Simulation summary

[r2SCAN] tetragonal Tm4Pt17Al3 [P4/mmm], element: Al: average Al 2p3/2 screening shift = 0.54 eV